Calculated properties

Calculations on Mg₂Ga₂Al₃ (C2/m) with GGA-PBEsol yield a density of states within about 0.4 eV of the Fermi level of 0.308 states/eV per atom.